First-principles data

According to r2SCAN with spin–orbit coupling, cubic SrHfO3 (space group Pm-3m, cubic) has a conduction spin splitting coefficient α of 0.00 eV Å.
According to r2SCAN with spin–orbit coupling, Ca6 Hf1 S8 (space group Fm-3m, cubic) has a conduction spin splitting coefficient α of 0.00 eV Å.
According to r2SCAN with spin–orbit coupling, F6 Sr1 Ti1 (space group Fm-3m, cubic) has a conduction spin splitting coefficient α of 0.00 eV Å.
According to r2SCAN with spin–orbit coupling, double perovskite Sr2AlNbO6 has a conduction spin splitting coefficient α of 0.00 eV Å.
At the r2SCAN with spin–orbit coupling level, I3 Sb1 Sr3 (space group Pm-3m, cubic) shows a conduction spin splitting coefficient α of 0.00 eV Å.
According to r2SCAN with spin–orbit coupling, Ba2 Hf1 Se6 Zr1 (space group Fm-3m, cubic) has a conduction spin splitting coefficient α of 0.00 eV Å.